First-principles data

At the ωB97X-V level, an intermediate of the gas-phase insertion Ru(CH3)Cp(CO)2 + SiF2 → Ru(SiF2CH3)Cp(CO)2 (spin singlet, original and newly formed bonds coexisting) shows a d(Ru–C) for the bond broken by the reaction of 2.56 Å, a Ru–C Mayer BO (bond cleaved in the reaction) of 0.23, a Ru–Si separation for the bond created by the reaction of 2.28 Å, a bond order (Mayer) of the Ru–Si bond formed on going from reactants to products of 1.01, a Si–C separation for the bond created by the reaction of 1.91 Å and a bond order (Mayer) of the Si–C bond formed on going from reactants to products of 0.94.